## bare TiN(100), F atom (bonded to Ti, and to Ti of the surface; one of 4 alike) of intact adsorbed TiF4, coverage 0.86 per nm²
PBEsol ΔSCF on r2SCAN+rVV10 geometries results
remark: not checked against measurements
F 1s BE shift (after adding the work function of the surface without adsorbates, reference: F attached to Ti in TiF4 vapor): -4.71 eV

## Ru(0001), with a quarter layer of O in hcp hollows (2×2), F atom (bonded to C) of intact adsorbed CF, coverage 0.99 per nm²
RPBE ΔSCF on r2SCAN+rVV10 geometries results
remark: not checked against measurements; at best metastable, as a reacted form is lower
F 1s BE shift (after adding the work function of the surface without adsorbates, reference: F attached to H in HF vapor): -3.54 eV

## OH/H-terminated Ge(100)-(2×1) (one of each per dimer, all OH on the same side of the dimer row), F atom (in F5W; bonded to W) of the adsorbed product of the step O-H* + WF6 → O-WF5* + HF, at a coverage of 0.78/nm²
r2SCAN ΔSCF on r2SCAN+rVV10 geometries results
remark: not checked against measurements; the product may have lower forms; less sure, as electrons probably drifted into a level that the hole pulls down
ΔBE(F 1s) vs. F bonded to W in WF6(g): -3.86 eV
final-state term of ΔBE(F 1s) vs. gas-phase WF6 (reference F bonded to W): -2.02 eV

## hydroxylated (0001) slab of wurtzite ZnO (bridging OH: 5.6 nm⁻²), F atom (bonded to Zn of the surface) of reacted ClF3 (split into ClF2 (on O and Zn) and F (on Zn)), at a coverage of 0.92/nm²
r2SCAN ΔSCF on r2SCAN+rVV10 geometries results
remark: not checked against measurements; the slab has an unscreened polarization field; other products may be lower
EB(F 1s) minus mean EB of the 3 F bonded to Cl in gaseous ClF3: -6.42 eV
ΔBE_i(F 1s) vs. gas-phase ClF3 (F bonded to Cl), mean over 3 such atoms: -4.84 eV
final-state relaxation contribution to the F 1s core-level binding-energy shift vs. gaseous ClF3 (F bonded to Cl, mean over 3 such atoms): -1.58 eV

## bare (111)-oriented aluminum surface, F atom (bonded to Mo; F-Mo 1.86 Å; one of 2 alike) of intact adsorbed MoF6, at a coverage of 0.91/nm²
PBEsol ΔSCF on r2SCAN+rVV10 geometries results
remark: not checked against measurements; at best metastable, as a reacted form is lower; a charge-transfer final state, so the main line may lie higher
F 1s BE shift (after adding the work function of the surface without adsorbates, reference: F attached to Mo in MoF6 vapor): -5.17 eV

## aminated monoclinic HfO2(001) slab with 3.8 NH2 and 3.8 OH per nm², both in bridge sites, F atom (in F5Mo; bonded to Mo; F-Mo 1.88 Å; one of 4 alike) of reacted MoF6 (split into F5Mo (on O) and F (on Hf)), at a coverage of 0.95/nm²
PBEsol ΔSCF on r2SCAN+rVV10 geometries results
remark: not checked against measurements; the surface is metastable, as it has a lower form; other products may be lower
ΔBE(F 1s) vs. F bonded to Mo in MoF6(g): -3.76 eV

## ZrHfO4 [Pc], O-site F complexed with Hf-site Sr, polar orthorhombic phase, Hf and Zr in alternate (001) planes, charge -1, on the O site with 2 Hf at 2.04 to 2.13 Å and 1 Zr at 2.17 Å, atom: F with 1 Hf at 2.15 Å, 1 Zr at 2.15 Å, 1 Sr at 2.26 Å and 5 O at 2.35 to 2.77 Å, part of the defect
PBEsol ΔSCF on r2SCAN geometries results
remark: such values missed their lab check, which had only other elements
F 1s binding energy minus that of fluorine substituting for oxygen in charge state +1: -0.43 eV

## pristine AlN(10-10), F atom (in F4Mo; bonded to Mo, and to Al of the surface; F-Mo 2.17 Å, F-surface Al 1.79 Å; one of 2 alike) of reacted MoF6 (split into F4Mo (on Al and N) and 2 × F (on Al)), at a coverage of 1.08/nm²
HSE06 ΔSCF on r2SCAN+rVV10 geometries results
remark: not checked against measurements; other products may be lower; less sure, as electrons probably drifted into a level that the hole pulls down
ΔBE(F 1s) vs. F bonded to Mo in MoF6(g): -2.57 eV

## rutile GeO2 [P42/mnm], O-site F complexed with Ge-site Ga, charge 0, atom: F with 2 Ge at 1.98 to 2.03 Å, 1 Ga at 2.07 Å and 1 O at 2.46 Å, part of the defect
PBEsol ΔSCF on r2SCAN geometries results
remark: such values missed their lab check, which had only other elements
F 1s binding energy minus that of fluorine substituting for oxygen in charge state +1: -0.51 eV

## bare Si(100), with buckled dimers (p(2×2)), F atom (bonded to C; one of 6 alike) of intact adsorbed hexafluorobutadiene, coverage 0.85 per nm²
HSE06 ΔSCF on r2SCAN+rVV10 geometries results
remark: not checked against measurements
EB(F 1s) minus mean EB of the 6 F bonded to C in gaseous C4F6: -3.42 eV